3R-WSe2, Ni-for-W substitution, in the growth regime where the defect forms most readily by r²SCAN+rVV10 with HSE06 band edges → defect formation energy ΔHD,q (q = +2, EF = EV) 2.58 eV, defect formation energy ΔHD,q (q = +1, EF = EV) 2.31 eV, defect formation energy ΔHD,q (q = 0, EF = EV) 2.51 eV, defect formation energy ΔHD,q (q = -1, EF = EV) 3.17 eV, defect formation energy ΔHD,q (q = -2, EF = EV) 4.22 eV, defect formation energy ΔHD,q (q = -3, EF = EV) 5.79 eV